First-principles data

Formula & Symmetry & System & Method & Remark & Result & expt. \\
\hline
AgPd2As6 & Pca21 & - & r²SCAN & - & formation energy -0.15 eV per atom & - \\
barium bismuth titanate & Cm & - & r²SCAN & - & magnetic moment 0.00 μB per atom & - \\
barium hexafluorostannate & R-3 & - & r2SCAN+rVV10 & - & volume 14.2 Å³ per atom & - \\
TiRuB3 & R-3m & - & r²SCAN & - & bulk modulus 253 GPa & - \\
SnLa3N & P63/mmc & - & r²SCAN & - & formation energy -1.11 eV per atom & - \\
Pd & Fm-3m & no spin & r²SCAN & - & density 11.84 g/cm³; cohesive energy 4.09 eV/atom; states at Fermi level 2.314 per eV per atom & Pd (Fm-3m): density = 12.02 g/cm³ (at STP), cohesive energy = 90 kcal/mol, or 3.9 eV per atom (298 K) \\
PtRbCs5Te2(111) & Pnma & - & r2SCAN+rVV10 & may be polar & surface energy 0.32 J/m² & - \\
In2Li2TeSe3 & Pm & - & r2SCAN+rVV10 & - & density 5.53 g/cm³; energy above competing phases 69 meV/atom; cohesive energy 3.27 eV/atom & - \\
NbIrBa2O6 & Fm-3m & - & HSE06 with spin-orbit coupling & - & band gap with spin-orbit coupling in HSE06 2.80 eV; spin splitting at the valence edge in HSE06 0.000 meV; linear coefficient of the valence edge's spin splitting in HSE06 0.00 eV Å; share of Rashba's pattern in the valence edge's spins in HSE06 0.00 %; spin splitting at the conduction edge in HSE06 0.000 meV; linear coefficient of the conduction edge's spin splitting in HSE06 0.00 eV Å & - \\
Sc5Nb2B8C2H2 & R-3m & no spin & r²SCAN & - & density 4.52 g/cm³; cohesive energy 6.16 eV/atom; states at Fermi level 0.161 per eV per atom & - \\
LiBS2 & I-42d & - & r²SCAN & - & electron effective mass 0.42 electron masses & - \\
Rb2CaSiO4 & Pca21 & (101) surface & r²SCAN & perhaps lowered by a distortion & surface energy 0.57 J/m² & - \\